Calculated properties

amorphous SiO2 with 4.1 OH per nm², band of the twist of SiH2 bonded to two O (mixed with the symmetric Si-O stretch of O bonded to two Si; motion of the slab's own bonds; one mode per cell) at the reacting site after the step O-H* + O-SiH3* → (O)2SiH2* + H2 (earlier: SiH3(NiPr2) binds at O-H and loses NiPr2 as HNiPr2), 1.5 nm² cell
functional: r2SCAN+rVV10
remark: such values missed their lab check in r2SCAN+rVV10; one small patch, and a learned potential made the glass; the product may have lower forms; less sure, as it couples to atoms that were held
harmonic vibrational wavenumber ν̃: 738 1/cm
harmonic vibrational frequency upon H-to-D isotopic substitution: 538 1/cm

(110)-oriented silicon with hydrogen surface termination outside the reaction site, band of the Si-H stretch of SiH2 bonded to Cl and Ge (2 modes per cell) at the reacting site before the step SiH2Cl* → SiH* + HCl(g) (at two bonded surface atoms (Ge-SiH2Cl and Ge-H)), 1.3 nm² supercell
functional: r2SCAN+rVV10
intensity-weighted mean harmonic frequency: 2230 1/cm
anharmonic vibrational frequency in the Morse approximation: 2153 1/cm
harmonic vibrational frequency upon H-to-D isotopic substitution: 1605 1/cm

alpha-gallium nitride, Al_Ga–H_i complex, charge -1, Cs symmetry, local vibrational mode: the 3rd highest of 6
functional: HSE06 at r2SCAN's lattice
ω_harm: 1280 1/cm

IGZO (P2/m, monoclinic), N_O–Si_Ga complex, Ga and Zn ordered in rows, charge +1, C1 symmetry, local vibrational mode: the highest of 4, mainly a stretch of O-Si
functional: RPBE at r2SCAN's lattice
remark: its lab check passed, but had no case like this
ω_harm: 860 1/cm

gaseous NbOF, name: fluorooxoniobium
functional: ωB97X-D3(BJ)
harm. freq. (mode 1/3, ascending): 198 1/cm
harm. freq. (mode 2/3, ascending): 640 1/cm
harm. freq. (mode 3/3, ascending): 1050 1/cm

ordered Hf0.5Zr0.5O2 (Pc, monoclinic), H_i–O_i complex, polar orthorhombic phase, Hf and Zr in alternate (001) planes, charge -1, at a 3-fold site of O, C1 symmetry, local vibrational mode: the 2nd highest of 3 found about its light atoms, a bend or wag of H across its bond to O
functional: r²SCAN
remark: further local modes may be missing
ω_harm: 1102 1/cm
harmonic vibrational frequency with ¹⁸O substituted for ¹⁶O at the defect O atom: 1099 1/cm

gaseous PtOF2⁻, doublet, anion of: difluorooxoplatinum
functional: ωB97X-D3(BJ)
harm. freq. (mode 1/6, ascending): 93 1/cm
harm. freq. (mode 2/6, ascending): 183 1/cm
harm. freq. (mode 3/6, ascending): 308 1/cm
harm. freq. (mode 4/6, ascending): 500 1/cm
harm. freq. (mode 5/6, ascending): 574 1/cm
harm. freq. (mode 6/6, ascending): 870 1/cm

m-hafnia, H_i–N_i complex, charge 0, C1 symmetry, local vibrational mode: the highest of 4, mainly a stretch of N-H
functional: PBEsol at r2SCAN's lattice
ω_harm: 3231 1/cm

amorphous Si3N4 slab bearing 4.3 NH2 and 4.3 NH per square nanometer of surface, band of the antisymmetric N-H stretch of weakly hydrogen-bonded NH2 bonded to Si (mixed with the symmetric N-H stretch of hydrogen-bonded NH2 bonded to Si; one mode per cell), 1.2 nm² supercell
functional: rev-vdW-DF2
remark: such values missed their lab check in r2SCAN+rVV10; one small patch, and a learned potential made the glass
harmonic vibrational wavenumber ν̃: 3405 1/cm

zinc-blende aluminum arsenide, H_i, charge +1, Cs but nearly C3v symmetry, local vibrational mode: the 3rd highest of 6
functional: r²SCAN
remark: less sure, as it changed much in a smaller cell; may lie within the host's longitudinal optical band
ω_harm: 417 1/cm
harmonic wavenumber with deuterium substituted for the hydrogen atom of the defect: 408 1/cm

alpha-aluminum oxide, v_O–H_i complex, charge -1, C1 symmetry, local vibrational mode: the highest of 3, mainly a stretch of Al-H
functional: PBEsol at r2SCAN's lattice
remark: rough, as the stretch pulls hard on its neighbours
ω_harm: 2068 1/cm

clean (110) surface of molybdenum, band of the symmetric N-H stretch of NH2 bonded to two Mo (one mode per cell) at the reacting site after the step NH3 → NH2* + H* (NH3 dissociates at a bond to H), 1.1 nm² supercell
functional: GGA-PBEsol
remark: such values missed their lab check in r2SCAN+rVV10; the product may have lower forms
harmonic vibrational wavenumber ν̃: 3327 1/cm

α-germanium, H_i, at the measured lattice, charge -1, C3v symmetry, local vibrational mode: the highest of 2, mainly a stretch of Ge-H
functional: GGA-PBEsol
remark: the cell may be too small
harmonic vibrational frequency (64-site supercell, single k-point): 1300 1/cm

gaseous ZnFBr⁺, doublet, cation of: bromofluorozinc
functional: ωB97X-D3(BJ)
harm. freq. (mode 1/4, ascending): 88 1/cm
harm. freq. (mode 2/4, ascending): 92 1/cm
harm. freq. (mode 3/4, ascending): 222 1/cm
harm. freq. (mode 4/4, ascending): 740 1/cm

bixbyite In2O3 (Ia-3), Al on In's site next to C on O's site, charge +2, C1 symmetry, local vibrational mode: the 2nd highest of 7, an asymmetric O-C-O stretch
functional: PBEsol at r2SCAN's lattice
remark: its lab check passed, but had no case like this; the structure may be metastable in r2SCAN
ω_harm: 1385 1/cm

zinc-blende GaAs (F-43m), Si on Ga's site next to interstitial H, charge 0, C3v symmetry, local vibrational mode: the 3rd highest of 3, 2-fold degenerate
functional: PBEsol at r2SCAN's lattice
harmonic vibrational frequency (64-site supercell, single k-point): 384 1/cm